Simulation summary

compound & space group & case & theory & remark & result \\
\hline
tetragonal NbF$_{4}$ (niobium tetrafluoride) & I4/mmm, No. 139 & - & r²SCAN+rVV10 & - & ΔE$_{f}$ -3.20 eV atom⁻¹ \\
InAl2BAs4 & R3m & neutral B-on-As antisite (next to 3 Al and 1 In), 32-atom cell, from the pure elements & MACE-MPA-0 (machine-learned potential) & - & formation enthalpy 2.24 eV \\
tetragonal RhPt$_{2}$CuNi$_{4}$ & I4/mmm, No. 139 & - & DFT-r2SCAN & - & density of states within about 0.4 eV of the Fermi energy 1.074 states/eV per atom; electron spin polarization in an energy window around E$_{F}$ -49.37 %; highest spin moment of any atom 0.843 Bohr magnetons; energy relative to the composition-weighted average of RhPt$_{2}$Cu$_{5}$ and RhPt$_{2}$Ni$_{5}$ in their I4/mmm forms 6.958 meV atom⁻¹ \\
hexagonal ScCuIn & P$\bar{6}$2m, No. 189 & - & MACE-MPA-0 (machine-learned potential) & - & G$_{VRH}$ 35.39 GPa; Hill Young's modulus E$_{H}$ 93.47 GPa; stiffness matrix element C11 146.0 GPa; stiffness matrix element C12 46.86 GPa; stiffness matrix element C13 80.64 GPa; stiffness matrix element C33 86.80 GPa \\
orthorhombic ordered Hg$_{0.2}$Zn$_{0.8}$Te(0 1 0) slab & Imm2, No. 44 & 10.9 Å film & DFT-r2SCAN & - & computed E$_{gap}$ 1.52 eV \\
Ta4W2Mo3 & P-3m1 & (10-10) surface, 7.8 Å film & DFT-r2SCAN & - & surface formation energy 3.39 J/m2 \\
tetragonal PtAu & P4/nmm, No. 129 & neutral V$_{\mathrm{Au}}$, 36-atom cell & DFT-r2SCAN & - & mean outward displacement of first-shell atoms from the defect site -0.059 Å; maximum host-atom displacement Δr$_{max}$ 0.108 Å \\
tetragonal Zr$_{2}$TiCu(1 1 0) slab & P4/mmm, No. 123 & 10.8 Å film & MS-PBEl & - & computed E$_{gap}$ 0.00 eV \\
La4SbAs2Te & P2/m & - & MVS & - & density of states within about 0.4 eV of the Fermi energy 0.299 states/eV per atom \\
NbW3S8 & Pm & sheet, 2 layers & v2-sregTM & - & E$_{vac}$ − E$_{F}$ 5.87 eV \\
Pt12CoNi2 & I4/m & - & DFT-r2SCAN & - & ΔE$_{f}$ -0.07 eV atom⁻¹ \\
Rb$_{2}$NiS$_{2}$ & - & (010) slab, about 11 Å thick (on the ordered crystal's own axes), with O for the outermost S & SOGGA & - & E$_{vac}$ − E$_{CBM}$ 2.17 eV \\
trigonal Sc$_{3}$NiGa$_{3}$Si$_{2}$ & P31m, No. 157 & neutral V$_{\mathrm{Ga}}$, 27-atom cell, from the pure elements & DFT-PBEsol & - & formation enthalpy 1.55 eV \\
monoclinic In$_{6}$TeS$_{3}$Se$_{2}$ & Cm, No. 8 & - & PBE0@PBE & - & computed E$_{g}$^dir 1.854 eV \\
orthorhombic ordered GaSe$_{0.5}$S$_{0.5}$ & Imm2, No. 44 & ultrathin sheet, 1 layer & vdW-DF2 & - & computed E$_{gap}$ 2.32 eV \\
orthorhombic Sr$_{5}$Ca(0 1 0) slab & Pmmn, No. 59 & 18.7 Å film & rev-vdW-DF2 & doubtful: it includes the strain energy of another functional's geometry & surface formation energy 0.48 J/m2 \\